DFT results

According to harmonic transition-state theory on RPBE//rev-vdW-DF2, the reaction Rh(cod)(Cp)* → Rh(cyclo[CH2CH2CHCHCH2CHCHCH])(Cp)* + H* on Rh(211) (cod: 1,5-cyclooctadiene) (remark: the reactant is unbound in this method, so this means little) has a log10 of the forward rate constant in s⁻¹ at 200 °C of 8.6, a log10 of the forward rate constant in s⁻¹ at 300 °C of 9.4 and a log10 of the forward rate constant in s⁻¹ at 400 °C of 9.9.
According to harmonic transition-state theory on r²SCAN+rVV10//rev-vdW-DF2, Ru(acac)2(ad) → Ru(acac)(ad) + acac(ad) on the (10-11) face of ruthenium (acac: acetylacetonate) (remark: the same calculation in rev-vdW-DF2 missed its lab check on barriers; no saddle, and the path may rise further) has a log10 of the forward rate constant in s⁻¹ at 200 °C of 0.7, a log10 of the forward rate constant in s⁻¹ at 300 °C of 3.1 and a log10 of the forward rate constant in s⁻¹ at 400 °C of 4.7.
At the harmonic transition-state theory on r²SCAN+rVV10//rev-vdW-DF2 level, the reaction MoO(Cp)* → MoO* + (Cp)* on Mo(111) (remark: the same calculation in rev-vdW-DF2 missed its lab check on barriers) shows a log10 of the forward rate constant in s⁻¹ at 200 °C of 7.1, a log10 of the forward rate constant in s⁻¹ at 300 °C of 8.1, a log10 of the forward rate constant in s⁻¹ at 400 °C of 8.9 and a log10 of the backward rate constant in site⁻¹ s⁻¹ at 300 °C and unit coverages of 8.7.
According to harmonic transition-state theory on rev-vdW-DF2, the reaction Ir(EtCp)(chd)* → Ir(cyclo[C(CHCH3)CHCHCHCH])(chd)* + H* on Ir(111) (chd: 1,3-cyclohexadiene) (remark: this method missed its lab check on barriers) has a log10 of the forward rate constant in s⁻¹ at 200 °C of 8.1, a log10 of the forward rate constant in s⁻¹ at 300 °C of 9.1, a log10 of the forward rate constant in s⁻¹ at 400 °C of 9.9, a log10 of the backward rate constant in site⁻¹ s⁻¹ at 300 °C and unit coverages of -16.5 and a log10 of the reactive uptake coefficient per gas-surface collision at T = 300 °C of 0.0.
At the harmonic transition-state theory on r²SCAN+rVV10//rev-vdW-DF2 level, the decomposition of MoO(OH)* into MoO2* and H* over the Mo/Si-terminated (110) facet of MoSi2 in its tetragonal phase (remark: the same calculation in rev-vdW-DF2 missed its lab check on barriers) shows a log10 of the forward rate constant in s⁻¹ at 200 °C of 4.0, a log10 of the forward rate constant in s⁻¹ at 300 °C of 5.4, a log10 of the forward rate constant in s⁻¹ at 400 °C of 6.4 and a log10 of the backward rate constant in site⁻¹ s⁻¹ at 300 °C and unit coverages of 4.0.
According to harmonic transition-state theory on RPBE//rev-vdW-DF2, the step in which adsorbed TiCl4 and adsorbed AlH2 react to give adsorbed AlH2Cl and adsorbed TiCl3 on Al-terminated Al3Ti(110) has a log₁₀(k1/s⁻¹), forward step, per site with θ = 1 for each adsorbed reactant, T = 200 °C of 9.5, a log₁₀(k1/s⁻¹), forward step, per site with θ = 1 for each adsorbed reactant, T = 300 °C of 10.1, a log₁₀(k1/s⁻¹), forward step, per site with θ = 1 for each adsorbed reactant, T = 400 °C of 10.6 and a log10 of the backward rate constant in site⁻¹ s⁻¹ at 300 °C and unit coverages of 8.7.
At the harmonic transition-state theory on optB88-vdW//rev-vdW-DF2 level, the fragmentation of surface-bound CH3NH2 into surface-bound CH3 and NH2 on the Si-terminated (021) plane of C49-type TiSi2 (a shortest, b longest) (remark: the same calculation in rev-vdW-DF2 missed its lab check on barriers) shows a log10 of the forward rate constant in s⁻¹ at 200 °C of 0.3, a log10 of the forward rate constant in s⁻¹ at 300 °C of 2.7, a log10 of the forward rate constant in s⁻¹ at 400 °C of 4.5, a log10 of the backward rate constant in site⁻¹ s⁻¹ at 300 °C and unit coverages of -11.9 and a log10 of the reactive uptake coefficient per gas-surface collision at T = 300 °C of -5.6.
At the harmonic transition-state theory on rev-vdW-DF2 level, scission of surface-bound CH3C(CH)CH into surface-bound CH3CCH and CH on the Al/Ni termination of NiAl(110) (remark: this method missed its lab check on barriers) shows a log10 of the forward rate constant in s⁻¹ at 200 °C of 2.6, a log10 of the forward rate constant in s⁻¹ at 300 °C of 4.4, a log10 of the forward rate constant in s⁻¹ at 400 °C of 5.6 and a log10 of the backward rate constant in site⁻¹ s⁻¹ at 300 °C and unit coverages of 4.8.